Crystal; Symmetry; Theory; Mean distance from the As site to its first shell of neighbours [Å]
As₂O₂S₃Sr₂; C2/m; r2SCAN; 1.750